formula  symmetry  case  theory  remark  result
β-V₂O₅  P2₁/m  v_O, crystallographic site 2e, x/a = 0.68, y/b = 0.25, z/c = 0.0  r2SCAN+rVV10 with HSE06 band edges  further charges may be stable  FWHM at room temperature of the luminescence from hole capture by a centre of charge +1 0.59 eV
trigonal Ge₃Te₂Se  P3m1  (101̄0) surface plane, terminated by half a plane of GeSe over GeTe, from the bulk band edges  HSE06  -  EA 3.99 eV
hexagonal MnInO₃  P6₃/mmc  (101̄1) surface plane, terminated by half a plane of In over 2 O  r2SCAN+U  -  half the trace of the surface stress tensor (tensile positive) 0.0 N/m
AlB2-type MnB₂  P6/mmm  dilute Ti_Mn  r²SCAN  with a chemical potential of -0.86 eV for the replaced atom  dissolution energy from the elemental solute -2.44 eV
V₀.₂₅Nb₀.₇₅B₂  P6/mmm  random-alloy phase  r²SCAN  -  ΔH_mix 21.7 meV atom⁻¹; interaction parameter of mixing Ω_mix 0.347 eV per shared site; theoretical density 6.46 g cm⁻³; relative volume of mixing ΔV_mix/V_Vegard 0.7 %
Al6C3N2  R-3m  O on N's site, in the growth that favours it most  r2SCAN with HSE06 band edges  further charges may be stable  defect formation energy at mid-gap 0.44 eV
2H-BaNiO₃  P6₃/mmc  Cl_O  r2SCAN with HSE06 band edges  further charges may be stable  0–0 transition energy for hole capture starting from charge state 0 1.97 eV; lattice relaxation energy for hole capture by the 0 charge state 0.58 eV; avg. phonon energy (h⁺ capture at q = 0) 57 meV; lower limit of the Huang-Rhys parameter for hole capture at q = 0 10.2; classical hole capture barrier (q = 0) 0.83 eV; luminescence band maximum for radiative capture of a hole by the defect with charge 0 1.39 eV
cubic CoSi₂  Fm3̄m  Co-vacancy-assisted migration of Co-site Mg, fluorite-type  r²SCAN  -  migration barrier for 3D percolation 3.27 eV; maximum saddle-point energy of jumps in which the solute moves 2.96 eV
KBOF2  P21/c  O on F's site, site 4e at 0.42 0.17 0.68, in the growth that favours it most  r2SCAN with HSE06 band edges  further charges may be stable  defect formation energy of the +1 charge state for EF at the valence band edge 0.79 eV; defect formation energy of the 0 charge state for EF at the valence band edge 1.57 eV; defect formation energy of the -1 charge state for EF at the valence band edge 4.80 eV
cubic Tl₂PtCl₆  Fm3̄m  (110) surface plane, terminated by 2 Cl over Tl₂PtCl₂, from the bulk band edges  r2SCAN+rVV10  -  EA 5.64 eV
orthorhombic LaZn₃As₃  Pnma  Mg_La  HSE06  -  acceptor ionization energy (0/-) 0.00 eV; (0/-) acceptor level below the conduction band 0.44 eV
monoclinic Ba₂GeP₂  P2₁/c  (010) surface plane, terminated by Ba over Ba and 2 P, from the bulk band edges  r2SCAN+rVV10  -  valence band maximum below the vacuum level 2.55 eV
cubic ZrFe₂Zn₂₀  Fd3̄m  (111) surface plane, terminated by half a plane of Zn over 3 Zn  r²SCAN  -  γ_avg 1.36 J/m²; mean tensile surface stress τ (in-plane average) 1.2 N/m
Nb3Cr3N  Fd-3m  (100) surface, ending in half a plane of Cr2N2 over 2 Cr  r²SCAN  -  local magnetic moment of the topmost Cr atoms 3.46 μ_B
trigonal MgCd₇O₈  P3m1  Cdᵢ  r2SCAN with HSE06 band edges  further charges may be stable  (2+/+) double donor level above the valence band 1.38 eV; (2+/+) double donor level below the conduction band 0.08 eV; (+/0) donor level above the valence band 1.44 eV; donor ionization energy (+/0) 0.02 eV
delafossite CuScO₂  R3̄m  Zr_Sc, growth conditions giving the lowest defect formation energy  r2SCAN with HSE06 band edges  further charges may be stable  defect formation energy of the +1 charge state for EF at the valence band edge -0.33 eV; defect formation energy of the 0 charge state for EF at the valence band edge 2.41 eV; defect formation energy of the -1 charge state for EF at the valence band edge 5.07 eV